{"compound": "amorphous In-Ga-Zn-O (In:Ga:Zn = 10:1:1)", "system": "In atom (neighbours O at 2.15, 2.18, 2.20 and 2.33 Å; H at 1.74 Å; nearest metal Zn at 3.33 Å; 1.74 Å from the defect) at interstitial H (charge -1; as H on metal; nearest metals In at 1.7 Å, Zn at 2.2 Å, Ga at 3.0 Å, In at 3.1 Å and In at 3.5 Å)", "method": "r2SCAN", "remark": "such values missed their lab check, which had only other elements; a learned potential made the glass; usually not the lowest form at this charge; includes a lasting rearrangement of the glass", "¹¹⁵In quadrupole coupling C_Q (eQV_zz/h) [MHz]": -309, "asymmetry parameter η of the electric field gradient tensor": 0.35}
{"compound": "amorphous In-Ga-Zn-O (In:Ga:Zn = 3:2:1)", "system": "In atom (bonded to 5 O; 2.78 Å from the defect) at interstitial H (charge -1; as H on metal; nearest metals Ga at 1.6 Å, In at 2.3 Å, Zn at 2.7 Å, In at 2.8 Å and In at 3.3 Å)", "method": "HSE06 on r²SCAN geometries", "remark": "such values missed their lab check, which had only other elements; a learned potential made the glass; usually not the lowest form at this charge", "¹¹⁵In quadrupole coupling C_Q (eQV_zz/h) [MHz]": 197}
{"compound": "amorphous In-Ga-Zn-O (In:Ga:Zn = 5:1:6)", "system": "In atom (neighbours O at 1.99, 2.09, 2.12 and 2.49 Å; H at 1.77 Å; nearest metal Zn at 2.94 Å; 1.77 Å from the defect) at an O vacancy holding one H (charge +1; as H on metal; the missing O was bonded to 2 In and 2 Zn; nearest metals In at 1.8 Å, In at 2.1 Å, Zn at 2.4 Å, Zn at 2.7 Å and Zn at 2.9 Å)", "method": "HSE06 on r²SCAN geometries", "remark": "such values missed their lab check, which had only other elements; a learned potential made the glass; includes a lasting rearrangement of the glass; the sign means little, as η is near 1", "¹¹⁵In quadrupole coupling C_Q (eQV_zz/h) [MHz]": -344, "asymmetry parameter η of the electric field gradient tensor": 0.90}
{"compound": "amorphous indium zinc oxide with an atomic In:Zn ratio of 2:1", "system": "In atom (bonded to 5 O; to 6 O without the defect; 2.75 Å from the defect) at an O vacancy holding two H (charge 0; as two H on metals; the missing O was bonded to 4 In; nearest metals In at 2.1 Å, In at 2.3 Å, In at 2.4 Å, In at 2.8 Å and Zn at 3.7 Å)", "method": "HSE06 on r²SCAN geometries", "remark": "such values missed their lab check, which had only other elements; a learned potential made the glass", "¹¹⁵In quadrupole coupling C_Q (eQV_zz/h) [MHz]": -127}
{"compound": "amorphous In-Zn oxide (In:Zn = 5:1)", "system": "In atom (bonded to 6 O at 2.11 to 2.42 Å), defect-free, quenched sample 4", "method": "r2SCAN", "remark": "such values missed their lab check, which had only other elements; a learned potential made the glass", "¹¹⁵In quadrupole coupling C_Q (eQV_zz/h) [MHz]": 176, "asymmetry parameter η of the electric field gradient tensor": 0.28}
{"compound": "amorphous In2O3", "system": "In atom (bonded to 5 O; to 6 O without the defect; 2.55 Å from the defect) at interstitial H (charge +1; as a hydroxyl; nearest metals In at 2.6 Å, In at 2.6 Å, In at 2.6 Å, In at 2.7 Å and In at 2.8 Å)", "method": "r2SCAN", "remark": "such values missed their lab check, which had only other elements; a learned potential made the glass", "¹¹⁵In quadrupole coupling C_Q (eQV_zz/h) [MHz]": -236, "asymmetry parameter η of the electric field gradient tensor": 0.83}
{"compound": "amorphous indium gallium oxide with an atomic In:Ga ratio of 1:1", "system": "In atom (neighbours O at 2.05, 2.10, 2.18, 2.25 and 2.30 Å; nearest metal Ga at 3.29 Å; 3.49 Å from the defect) at an O vacancy (charge +2; the missing O was bonded to 3 Ga; nearest metals Ga at 2.2 Å, Ga at 2.2 Å, Ga at 2.8 Å, Ga at 2.9 Å and Ga at 3.5 Å)", "method": "HSE06 on r²SCAN geometries", "remark": "such values missed their lab check, which had only other elements; a learned potential made the glass", "¹¹⁵In quadrupole coupling C_Q (eQV_zz/h) [MHz]": 161, "asymmetry parameter η of the electric field gradient tensor": 0.37}
{"compound": "amorphous In-Ga-Zn oxide (In:Ga:Zn = 2:3:1)", "system": "In atom (bonded to 6 O; to 5 O without the defect; 2.89 Å from the defect) at interstitial H (charge -1; as a hydroxyl; nearest metals Ga at 2.3 Å, In at 2.8 Å, In at 2.8 Å, In at 2.9 Å and Ga at 2.9 Å)", "method": "HSE06 on r²SCAN geometries", "remark": "such values missed their lab check, which had only other elements; a learned potential made the glass; metals trap two of the electrons, and in HSE06 such forms are almost never as stable as charge +1; includes a lasting rearrangement of the glass", "¹¹⁵In quadrupole coupling C_Q (eQV_zz/h) [MHz]": 294}
{"compound": "amorphous InGaZnO4", "system": "In atom (bonded to 6 O; to 5 O without the defect; 2.85 Å from the defect) at interstitial H (charge -1; as a hydroxyl; nearest metals Ga at 2.6 Å, Ga at 2.7 Å, In at 2.9 Å, Ga at 3.0 Å and Ga at 3.4 Å)", "method": "HSE06 on r²SCAN geometries", "remark": "such values missed their lab check, which had only other elements; a learned potential made the glass; metals trap two of the electrons, and in HSE06 such forms are almost never as stable as charge +1; includes a lasting rearrangement of the glass", "¹¹⁵In quadrupole coupling C_Q (eQV_zz/h) [MHz]": 327}
{"compound": "amorphous In-Ga-Zn-O (In:Ga:Zn = 4:1:1)", "system": "In atom (bonded to 5 O at 2.07 to 2.26 Å), quenched structure 7, no defects", "method": "r2SCAN", "remark": "such values missed their lab check, which had only other elements; a learned potential made the glass", "¹¹⁵In quadrupole coupling C_Q (eQV_zz/h) [MHz]": -138, "asymmetry parameter η of the electric field gradient tensor": 0.25}
{"compound": "amorphous In-Ga-Zn oxide (In:Ga:Zn = 2:1:3)", "system": "In atom (bonded to 5 O; to 6 O without the defect; 2.34 Å from the defect) at an O vacancy (charge 0; the missing O was bonded to 3 In and 1 Zn; nearest metals Zn at 1.9 Å, In at 1.9 Å, In at 2.1 Å, In at 2.3 Å and Ga at 3.3 Å)", "method": "HSE06 on r²SCAN geometries", "remark": "such values missed their lab check, which had only other elements; a learned potential made the glass; the sign means little, as η is near 1", "¹¹⁵In quadrupole coupling C_Q (eQV_zz/h) [MHz]": -128}
{"compound": "amorphous indium gallium oxide with an atomic In:Ga ratio of 3:1", "system": "In atom (bonded to 5 O; 2.82 Å from the defect) at interstitial H (charge -1; as H on metal; nearest metals In at 1.8 Å, In at 2.1 Å, In at 2.3 Å, In at 2.8 Å and In at 3.5 Å)", "method": "HSE06 on r²SCAN geometries", "remark": "such values missed their lab check, which had only other elements; a learned potential made the glass; usually not the lowest form at this charge", "¹¹⁵In quadrupole coupling C_Q (eQV_zz/h) [MHz]": -172}
{"compound": "amorphous indium gallium oxide with an atomic In:Ga ratio of 2:1", "system": "In atom (with a share of the trapped electrons; neighbours O at 2.11, 2.16, 2.31 and 2.48 Å; nearest metal Ga at 2.65 Å; 1.61 Å from the defect) at an O vacancy holding one H (charge -1; as H on metal; the missing O was bonded to 2 In and 1 Ga; nearest metals In at 1.6 Å, Ga at 1.8 Å, In at 2.2 Å, In at 3.5 Å and In at 3.5 Å)", "method": "LAK on r²SCAN geometries", "remark": "such values missed their lab check, which had only other elements; a learned potential made the glass; it may ionize in a larger cell; metals trap two of the electrons, and in HSE06 such forms are almost never as stable as charge +1", "¹¹⁵In quadrupole coupling C_Q (eQV_zz/h) [MHz]": 414, "asymmetry parameter η of the electric field gradient tensor": 0.68}
{"compound": "amorphous In-Ga-Zn-O (In:Ga:Zn = 1:4:1)", "system": "In atom (bonded to 6 O; 3.63 Å from the defect) at an O vacancy (charge 0; the missing O was bonded to 3 In and 1 Ga; nearest metals Ga at 1.6 Å, In at 1.8 Å, In at 2.6 Å, In at 2.7 Å and Ga at 3.2 Å)", "method": "r2SCAN", "remark": "such values missed their lab check, which had only other elements; a learned potential made the glass", "¹¹⁵In quadrupole coupling C_Q (eQV_zz/h) [MHz]": -183, "asymmetry parameter η of the electric field gradient tensor": 0.47}
{"compound": "amorphous In-Ga-Zn-O (In:Ga:Zn = 1:3:2)", "system": "In atom (bonded to 6 O at 2.08 to 2.42 Å), quenched structure 8, no defects", "method": "HSE06 on r²SCAN geometries", "remark": "such values missed their lab check, which had only other elements; a learned potential made the glass", "¹¹⁵In quadrupole coupling C_Q (eQV_zz/h) [MHz]": -116}
{"compound": "amorphous indium zinc oxide with an atomic In:Zn ratio of 1:1", "system": "In atom (bonded to 6 O; 3.46 Å from the defect) at interstitial H (charge -1; as H on metal; nearest metals In at 1.9 Å, In at 2.0 Å, In at 2.6 Å, In at 3.2 Å and In at 3.5 Å)", "method": "LAK on r²SCAN geometries", "remark": "such values missed their lab check, which had only other elements; a learned potential made the glass; usually not the lowest form at this charge", "¹¹⁵In quadrupole coupling C_Q (eQV_zz/h) [MHz]": 155}
{"compound": "amorphous indium gallium oxide with an atomic In:Ga ratio of 1:2", "system": "In atom (bonded to 6 O; 3.66 Å from the defect) at interstitial H (charge -1; as H on metal; nearest metals Ga at 1.7 Å, In at 2.1 Å, Ga at 2.5 Å, Ga at 3.1 Å and Ga at 3.4 Å)", "method": "LAK on r²SCAN geometries", "remark": "such values missed their lab check, which had only other elements; a learned potential made the glass; usually not the lowest form at this charge", "¹¹⁵In quadrupole coupling C_Q (eQV_zz/h) [MHz]": -165}
{"compound": "amorphous In-Ga-Zn-O (In:Ga:Zn = 2:1:2)", "system": "In atom (bonded to 6 O at 2.12 to 2.35 Å), quenched structure 6, no defects", "method": "HSE06 on r²SCAN geometries", "remark": "such values missed their lab check, which had only other elements; a learned potential made the glass", "¹¹⁵In quadrupole coupling C_Q (eQV_zz/h) [MHz]": 99}
{"compound": "amorphous In-Ga-Zn-O (In:Ga:Zn = 2:1:1)", "system": "In atom (bonded to 6 O; 2.03 Å from the defect) at an O vacancy (charge +2; the missing O was bonded to 2 In and 1 Ga; nearest metals In at 2.0 Å, In at 2.3 Å, Ga at 2.5 Å, In at 3.1 Å and In at 3.4 Å)", "method": "HSE06 on r²SCAN geometries", "remark": "such values missed their lab check, which had only other elements; a learned potential made the glass; includes a lasting rearrangement of the glass", "¹¹⁵In quadrupole coupling C_Q (eQV_zz/h) [MHz]": 304}
{"compound": "amorphous In-Ga-Zn-O (In:Ga:Zn = 3:1:1)", "system": "In atom (bonded to 5 O; to 6 O without the defect; 2.58 Å from the defect) at an O vacancy (charge 0; the missing O was bonded to 4 In; nearest metals In at 1.9 Å, In at 2.3 Å, In at 2.6 Å, In at 2.6 Å and In at 2.8 Å)", "method": "LAK on r²SCAN geometries", "remark": "such values missed their lab check, which had only other elements; a learned potential made the glass; it may ionize in a larger cell", "¹¹⁵In quadrupole coupling C_Q (eQV_zz/h) [MHz]": -255}
{"compound": "amorphous In-Ga oxide (In:Ga = 1:5)", "system": "In atom (bonded to 5 O; 2.59 Å from the defect) at an O vacancy holding one H (charge +1; as H on metal; the missing O was bonded to 1 In and 2 Ga; nearest metals Ga at 1.7 Å, Ga at 1.8 Å, In at 2.6 Å, Ga at 3.3 Å and In at 3.7 Å)", "method": "LAK on r²SCAN geometries", "remark": "such values missed their lab check, which had only other elements; a learned potential made the glass", "¹¹⁵In quadrupole coupling C_Q (eQV_zz/h) [MHz]": -268}
{"compound": "amorphous In-Ga-Zn-O (In:Ga:Zn = 4:2:3)", "system": "In atom (bonded to 6 O; 2.72 Å from the defect) at an O vacancy with one H 3.4 Å away (charge -1; as H on metal; the missing O was bonded to 1 In, 1 Ga and 2 Zn; the metals nearest to the vacant site are In at 1.4 Å, In at 2.1 Å, In at 2.1 Å, Zn at 3.0 Å and Ga at 3.4 Å)", "method": "r2SCAN", "remark": "such values missed their lab check, which had only other elements; a learned potential made the glass; metals trap two of the electrons, and in HSE06 such forms are almost never as stable as charge +1; the sign means little, as η is near 1", "¹¹⁵In quadrupole coupling C_Q (eQV_zz/h) [MHz]": -141, "asymmetry parameter η of the electric field gradient tensor": 0.93}
{"compound": "amorphous indium zinc oxide with an atomic In:Zn ratio of 1:3", "system": "In atom (bonded to 6 O at 2.05 to 2.47 Å), quenched structure 5, no defects", "method": "HSE06 on r²SCAN geometries", "remark": "such values missed their lab check, which had only other elements; a learned potential made the glass", "¹¹⁵In quadrupole coupling C_Q (eQV_zz/h) [MHz]": -368}
{"compound": "amorphous In-Ga-Zn-O (In:Ga:Zn = 5:1:3)", "system": "In atom (bonded to 5 O; 3.73 Å from the defect) at an O vacancy holding one H (charge -1; as H on metal; the missing O was bonded to 2 In and 2 Zn; nearest metals In at 1.7 Å, In at 2.0 Å, Zn at 2.3 Å, Zn at 2.9 Å and Ga at 3.6 Å)", "method": "r2SCAN", "remark": "such values missed their lab check, which had only other elements; a learned potential made the glass; it may ionize in a larger cell; metals trap two of the electrons, and in HSE06 such forms are almost never as stable as charge +1", "¹¹⁵In quadrupole coupling C_Q (eQV_zz/h) [MHz]": 152, "asymmetry parameter η of the electric field gradient tensor": 0.36}